Simulation summary

## AgCu$_3$Nb$_8$ (I4mm)
LDA results
remark: doubtful: it includes the strain energy of another functional's geometry
energy relative to the composition-weighted average of Nb$_2$Cu and Nb$_2$Ag in their P4/nmm forms: 12.39 meV atom⁻¹